Calculated properties

compound	space group	case	functional	remark	result
a-InGaZnO (In:Ga:Zn = 1:3:2)	-	Ga atom (bonded to 4 O; 3.32 Å from the defect) at interstitial H (charge -1; as H on metal; nearest metals Ga at 1.8 Å, In at 1.9 Å, Ga at 3.1 Å, Ga at 3.3 Å and Ga at 3.3 Å)	LAK on r2SCAN geometries	such values missed their lab check; a learned potential made the glass; usually not the lowest form at this charge; includes a lasting rearrangement of the glass	quadrupole interaction constant C_Q of the ⁷¹Ga nucleus -9.2 MHz
amorphous indium gallium oxide with an atomic In:Ga ratio of 2:1	-	Ga atom (neighbours O at 1.82, 1.86 and 1.90 Å; H at 1.53 Å; nearest metal In at 3.00 Å; 1.53 Å from the defect) at an O vacancy holding one H (charge -1; as H on metal; the missing O was bonded to 2 In and 2 Ga; nearest metals In at 1.6 Å, In at 2.0 Å, Ga at 2.2 Å, Ga at 3.0 Å and Ga at 3.3 Å)	LAK ΔSCF on r2SCAN geometries	not checked against measurements; a learned potential made the glass; it may ionize in a larger cell; metals trap two of the electrons, and in HSE06 such forms are almost never as stable as charge +1; includes a lasting rearrangement of the glass; without the cell's charged background, about 0.2 eV higher per unit of positive charge	Ga 2p core-level binding energy shift relative to the Ga average in the defect-free film -0.61 eV
amorphous SiO2 (OH/Si = 1/6, modeled as Si36O75H6)	-	reaction Si-O + H2S → Si-SH + H-O of one molecule with one Si-O bond, one site picked for a low TS, d(Si–O) = 1.61 Å, CN(attacked Si) = 4 O, CN(leaving O) = 2 Si, θ(Si–O–Si) = 140°, pre-reactive complex	r2SCAN+rVV10	the glass is a bond-switching model	Bader atomic charge Q of the attacked silicon centre 3.27 e; Bader charge of the leaving oxygen -1.63 e; atoms-in-molecules (AIM) net charge of the molecule's sulfur 0.05 e; Bader charge on the transferred H atom 0.00 e
4H-SiC	P63mc	interstitial Rh, 4H polytype, charge 0, spin 1/2, about C1 symmetry, nucleus: Si with 4 C at 1.85 to 2.03 Å and 1 Rh at 2.26 Å, 1.97 Å from the atom with the most spin	PBEsol on HSE06 geometries	-	Voronoi spin population of the atom 0.009 electrons
a free-standing (101) film of 6 cation layers cut from anatase (I41/amd) TiO2	-	2×1 cell, bare, doped with 2 Lu for Ti and 1 O vacancy per 39 Å² cell, dopants in the middle layers	r2SCAN+rVV10	not checked against measurements	mean CN_eff(Lu) 5.75; avg. bond length (Lu) 2.165 Å; average Bader effective charge of Lu 2.13 e; nearest-neighbor Lu–Lu distance 3.81 Å; distance from the O vacancy to the nearest Lu atom 2.57 Å; average change in bond vectors far from the dopants 0.07 Å
ordered Hf0.5Zr0.5O2	#7	Al–W complex (Al(Zr)–W(Hf)), polar orthorhombic phase, Hf and Zr in alternate (001) planes, charge 0, spin 1/2, about C1 symmetry, nucleus: W with 7 O at 1.91 to 2.25 Å, part of the defect and with the most spin	DD-PBE0 on HSE06 geometries	-	Voronoi spin population of the atom 0.744 electrons
SiF4 on NbSi2(10-12) with Si termination and an Cl precoverage of 5.2 per nm²	-	1.53 nm² of surface per periodic cell	rev-vdW-DF2	-	sum of net atomic Bader charges over the adsorbate -0.04 e; work function change upon adsorption, ΔΦ 0.04 eV; highest adsorbate normal-mode frequency (harmonic approximation) 985 cm^-1
a-InGaZnO (In:Ga:Zn = 2:1:2)	-	O atom (bonded to 2 In, 1 Ga and 1 Zn; 3.11 Å from the defect) at an O vacancy holding one H (charge +1; as H on metal; the missing O was bonded to 2 In and 1 Zn; nearest metals In at 2.0 Å, Zn at 2.1 Å, In at 2.1 Å, Zn at 2.9 Å and Ga at 3.6 Å)	HSE06 on r2SCAN geometries	such values missed their lab check; a learned potential made the glass	NQCC C_Q for ¹⁷O 4.02 MHz
AlH2Cl + BH3 → AlH3 + BH2Cl (gas-phase ligand exchange)	-	-	ωB97X-D3(BJ)	-	Al–H internuclear separation for the new bond in the first-listed product 1.59 Å; Mayer bond order of the new Al-H bond in the first product 0.95; Hirshfeld charge q(Al) in the first product 0.49 e
amorphous In-Zn oxide (In:Zn = 1:5)	-	In atom (neighbours O at 2.07, 2.17, 2.23, 2.41 and 2.45 Å; H at 1.78 Å; nearest metal Zn at 2.98 Å; 1.78 Å from the defect) at interstitial H (charge -1; as H on metal; nearest metals In at 1.8 Å, Zn at 2.7 Å, In at 2.8 Å, Zn at 2.9 Å and Zn at 2.9 Å)	LAK on r2SCAN geometries	such values missed their lab check, which had only other elements; a learned potential made the glass; usually not the lowest form at this charge; includes a lasting rearrangement of the glass	C_Q(¹¹⁵In) -429 MHz; η_Q 0.28
clean TiN(100)	-	Ga atom (bonded to Cl, and to Ti of the surface) of intact adsorbed GaCl3, areal coverage of 0.86 per square nanometer	r2SCAN+rVV10	partly dissociated, with a bond stretched by over 18%; at best metastable, as a reacted form is lower	bonded Ga–Cl distance 2.54 Å; r(Ga_ads–Ti_surf) 2.98 Å; height h above the top non-H atom of the adsorbate-free slab 2.4 Å
monoclinic HfO2	P21/c	Os on Hf's site, charge +2, spin 1, about C1 symmetry, nucleus: Hf with 7 O at 2.02 to 2.23 Å, 3.44 Å from the atom with the most spin	HSE	-	Voronoi spin population of the atom 0.003 electrons; integrated p spin density inside the atomic PAW sphere 0.001 electrons; d-orbital spin population in the atom's PAW sphere 0.002 electrons
reaction Ru(tmm)(CO)3* → Ru(CH2C(CH)CH2)(CO)3* + H* on Al/Ru-terminated RuAl(110)	-	tmm: trimethylenemethane	harmonic transition-state theory on r2SCAN+rVV10//rev-vdW-DF2	the same calculation in rev-vdW-DF2 missed its lab check on barriers; the slab's lower magnetic state isn't used	base-10 logarithm of the reactive sticking coefficient at 300 °C 0.0
diffusion of the pair of substitutional Al and a vacancy on Si sites in bulk C11b WSi2	-	-	r²SCAN	not checked against measurements	E_m 0.67 eV
ZrSi2	Cmcm	K migration by the vacancy mechanism, on Si's site, paired with a vacancy of Si, axes c < a < b	RPBE on r2SCAN geometries	the same calculation in r2SCAN missed its lab check	extrinsic diffusion activation energy (fixed vacancy concentration) 0.75 eV
the gas-phase dissociative electron attachment e⁻ + Co(vtms)(CO)2(NO) → Co(CO)2(NO)⁻ + SiMe3(vinyl)	-	vtms: vinyltrimethylsilane	PBE0-D3(BJ)//ωB97X-D3(BJ)	not checked against measurements	thermodynamic threshold energy at 0 K -0.61 eV
baddeleyite (ZrO2)	-	Co interstitial migration, path: the lowest for long-range travel within one plane, charge +3	r²SCAN	a change of spin could lower the barrier; not checked against measurements	migration energy 3.18 eV
TiC	Fm-3m	Ga on C's site	PBEsol on r2SCAN geometries	not checked against measurements	Ga impurity formation energy, referenced to bulk Ga and diamond 3.47 eV
aqueous OH⁻ etching of the Si-O bond of Si(OH)3-OH	-	4 additional explicit water molecules, 1 M etchant, associative mechanism	r2SCAN-D4/SMD//B3LYP-D4	this method missed its lab check	largest free energy barrier at 25 °C measured from the reactants or any preceding minimum 50.8 kJ/mol; log10 of the reaction rate per bond in 1/s from the Eyring equation at 25 °C with 1 M etchant 3.9
FE Hf0.5Zr0.5O2(111) (Pca2_1) between (111)-oriented rhodium plates with no voltage across them	-	6 cation planes thick, ordered alloy, fcc Rh strained to fit the film, abrupt single-domain model, polarization counted from cubic fluorite, with 1/2 F added for each outermost cation at its top interface, polarized toward the top interface	r2SCAN+rVV10	not checked against measurements; rough, as the potential in the film isn't linear; the film became distorted at an interface	D at the film center 40.6 μC/cm2
Ge	-	substitutional Y (Y(Ge)), at the measured lattice, charge 0, spin 1/2, about C3v symmetry, nucleus: Ge with 3 Ge at 2.51 to 2.52 Å and 1 Y at 3.58 Å, with the most spin	HSE	this charge is never the stable one; probably depends on the cell's size; sensitive to the k-mesh; the isotropic part lacks core polarization	a_iso(⁷³Ge) -223 MHz; anisotropic ⁷³Ge hyperfine coupling constant b (A∥ = a + 2b) -7.27 MHz
bond-breaking step Si(CH3)2* → SiCH3* + CH3* on η2-CuAl(001) (b < c < a) terminated in Al/Cu	-	-	rev-vdW-DF2	not checked against measurements	surface reaction energy ΔE, each adsorbate in its own cell -0.33 eV
TiN(001)/m-ZrO2(010)/TiN(001) stack with 5.5 extra O atoms per nm²	-	Ti atom (bonded to 5 N at 2.04 to 2.33 Å, 1 O at 2.12 Å and 1 Cl at 2.48 Å; bonded to the added Cl; in the electrode's outer plane) at interstitial Cl (2.3 Å into the monoclinic ZrO2(010) from the electrode's outer plane) in a stack	PBEsol ΔSCF on r2SCAN geometries	atoms' shifts narrowly missed their lab check; one small model of the interface	Ti 2p3/2 CEBE (zero at E_F, scale calibrated to one measured line) 456.32 eV; E_B(Ti 2p) − mean E_B(Ti 2p, defect-free electrode interior) 0.83 eV; initial-state Ti 2p CLS vs. the mean electrode-interior line without the defect 0.88 eV; total minus initial-state Ti 2p core-level shift, both measured from the mean line inside the electrode in the defect-free model -0.05 eV
the aqueous cleavage of the Ge-O bond of Ge(OH)3-OGe(OH)3 (a cluster model of GeO2) by HF2⁻	-	2 further explicit waters, etchant at 1 mol/L, associative path	r2SCAN-D4/SMD//B3LYP-D4	this method missed its lab check	largest free energy barrier at 25 °C measured from the reactants or any preceding minimum 11.3 kJ/mol; log10 of the reaction rate per bond in 1/s from the Eyring equation at 25 °C with 1 M etchant 10.8